| compound | system | theory | remark | result |
|---|---|---|---|---|
| reaction Ir(C2H4)2(acac)* → Ir(C2H4)2* + acac* on Ir(211) precovered with 7.7 O per nm² | 1.82 nm² cell, acac: acetylacetonate | harmonic transition-state theory on rev-vdW-DF2 | this method missed its lab check on clean surfaces' barriers; the barrier may be too high, as the path starts above the reactants' lowest state; only an estimate, as no saddle converged; may be too fast, as any rise to the separated fragments isn't counted | log10 k_fwd (s⁻¹) at 200 °C -4.8; log10 k_fwd (s⁻¹) at 300 °C -1.8; log10 k_fwd (s⁻¹) at 400 °C 0.4; log₁₀ of the reaction probability per gas-surface collision at 300 °C, without blocking by the layer -2.4 |
| reaction HCOOH* → HCO* + OH* on Rh(111) precovered with 1.3 hfac per nm² | 1.57 nm² cell, hfac: hexafluoroacetylacetonate | harmonic transition-state theory on rev-vdW-DF2 | this method missed its lab check on clean surfaces' barriers; the barrier may be too high, as the path starts above the reactants' lowest state | log10 k_fwd (s⁻¹) at 200 °C 6.7; log10 k_fwd (s⁻¹) at 300 °C 7.7; log10 k_fwd (s⁻¹) at 400 °C 8.4; 300 °C reverse rate constant per site at unit coverages, log10(k/s⁻¹) 6.8 |
| the reaction Ru(cymene)(chd)* + O* → Ru(cymene)* + cyclo[CH(O)CH2CH2CHCHCH]* on Ru(10-15) precovered with 5.9 O per nm² | 1.69 nm² cell, chd: 1,3-cyclohexadiene, cymene: p-cymene | harmonic transition-state theory on optB88-vdW//rev-vdW-DF2 | the same calculation in rev-vdW-DF2 missed its lab check on clean surfaces' barriers; the layer rearranges into a higher form than its reference, and a lower one may exist; an adsorbate's ring lies on the surface, and has nearly left its metal; an adsorbed state may be short-lived; it may split as it lands; the barrier may be far too high, as the path may not begin at the reactant's lowest pose; the search may have missed a lower arrangement of the layer; a lower path, on which other bonds change too, may exist; an earlier saddle may be higher; may be too fast, as any rise to the separated fragments isn't counted | common logarithm of the rate constant of the forward reaction in s⁻¹ per site, at 200 °C and unit coverages -4.6; common logarithm of the rate constant of the forward reaction in s⁻¹ per site, at 300 °C and unit coverages -1.2; common logarithm of the rate constant of the forward reaction in s⁻¹ per site, at 400 °C and unit coverages 1.3 |
| elementary step Al(CH₃)₃* → Al(CH₃)₂* + CH₃* on Mo(110) at an O precoverage of 6.2 nm⁻² | cell cross-section 1.12 nm^2 | harmonic transition-state theory on RPBE//rev-vdW-DF2 | an adsorbed state may be short-lived; may be too fast, as any rise to the separated fragments isn't counted | log10 k_fwd (s⁻¹) at 200 °C 12.4; log10 k_fwd (s⁻¹) at 300 °C 12.5; log10 k_fwd (s⁻¹) at 400 °C 12.6 |